When Na/F co-doped BaTiO₃ perovskite (1 Na replacing Ba and 1 F replacing O per 8 f.u.) (most favorable arrangement found, cell and ions relaxed, space group Cm (No. 8), referred to pseudo-cubic axes a ≤ b ≤ c) is calculated with LDA (remark: not checked against measurements; functionals give different space groups), the lattice constant a is 3.915 Å, the lattice constant b is 3.915 Å, the lattice constant c is 3.983 Å, the volume per formula unit is 61.04 Å³, the mean bond angle at the anions that join octahedra is 173.7 degrees and the largest deviation of a cell angle from 90° is 0.1 degrees. When a Zn atom (bonded to 3 O; to 4 O without the defect; 3.19 Å from the defect) at interstitial H (charge -1; as a hydroxyl; nearest metals Ga at 2.3 Å, In at 2.8 Å, In at 2.8 Å, In at 2.9 Å and Ga at 2.9 Å) in a-InGaZnO (In:Ga:Zn = 2:3:1) is calculated with LAK on r²SCAN geometries (remark: such values missed their lab check; a learned potential made the glass; metals trap two of the electrons, and in HSE06 such forms are almost never as stable as charge +1; includes a lasting rearrangement of the glass), the quadrupole coupling C_Q of ⁶⁷Zn is 8.3 MHz. When interstitial O atom in the vicinity of the a-HfO₂/a-InGaZnO₄ interface (4.5 Å from interface 2 in a-InGaZnO₄, bonded to 2 O for q = +2 and to 1 In + 2 Zn for q = -2) is calculated with HSE06 (remark: one site in one model), the net spin moment (charge state +1) is 1 μB, the length of the O atom's shortest bond, to O (charge state +1) is 1.298 Å, the intrinsic atomic orbital (IAO) charge of the O atom (charge state +1) is -0.22 e and the largest Hirshfeld spin of one atom, on O (charge state +1) is 0.52 μB. We ran DD-r²SCAN on the La_Al defect in corundum (aluminium oxide) (total spin moment of 1 μB in the +1 charge state and 0 μB in the 0 charge state) (remark: the carrier changes its orbital on the way; from an extrapolated curve; such barriers missed their lab check, and real ones can be far lower) and found that its classical capture barrier from the configuration-coordinate curves (hole capture at charge 0) is 0.02 eV.